First-principles data

We ran r2SCAN on diffusion of interstitial C in aluminum arsenide (path: the lowest for long-range travel, charge -2) (remark: a rival form or path lies close; not checked against measurements) and found that its migration barrier at a hydrostatic volume change of -1.5% is 0.958 eV, its migration barrier at a hydrostatic volume change of +1.5% is 0.876 eV, its migration barrier at -2% biaxial strain in the (001) plane in the most favourable orientation is 1.094 eV, its migration barrier at +2% biaxial strain in the (001) plane in the most favourable orientation is 0.946 eV, its migration barrier at -1% strain under uniaxial stress along [110] in the most favourable orientation is 1.015 eV and its migration barrier at +1% strain under uniaxial stress along [110] in the most favourable orientation is 0.962 eV.
When Cr migration by the vacancy mechanism in Ta (Im-3m) (path: the lowest for long-range travel, on Ta's site, paired with a vacancy of Ta) is calculated with PBEsol (remark: this method missed its lab check), the migration barrier at a hydrostatic volume change of -1.5% is 1.465 eV, the migration barrier at a hydrostatic volume change of +1.5% is 1.368 eV, the migration barrier at +2% biaxial strain in the (110) plane in the most favourable orientation is 1.311 eV, the migration barrier at -1% strain under uniaxial stress along [100] in the most favourable orientation is 1.423 eV and the migration barrier at +1% strain under uniaxial stress along [100] in the most favourable orientation is 1.406 eV.
We ran r2SCAN on diffusion of interstitial Sb in rutile germanium dioxide (P4_2/mnm, tetragonal) (path: the lowest for long-range travel, charge +3) (remark: a rival form or path lies close; not checked against measurements) and found that its migration barrier at a hydrostatic volume change of -1.5% is 2.822 eV, its migration barrier at a hydrostatic volume change of +1.5% is 2.770 eV, its migration barrier at -2% biaxial strain in the (001) plane is 3.024 eV, its migration barrier at -1% strain under uniaxial stress along [100] in the most favourable orientation is 2.770 eV and its migration barrier at +1% strain under uniaxial stress along [100] in the most favourable orientation is 2.681 eV.
When migration of the Mg(Ni)–V(Ni) pair in nickel (path: the lowest for long-range travel) is calculated with RPBE (remark: this method missed its lab check), the migration barrier at a hydrostatic volume change of -1.5% is 1.155 eV, the migration barrier at a hydrostatic volume change of +1.5% is 1.094 eV, the migration barrier at -2% biaxial strain in the (111) plane in the most favourable orientation is 1.176 eV, the migration barrier at +2% biaxial strain in the (111) plane in the most favourable orientation is 1.082 eV, the migration barrier at -1% strain under uniaxial stress along [100] in the most favourable orientation is 1.087 eV and the migration barrier at +1% strain under uniaxial stress along [100] in the most favourable orientation is 1.070 eV.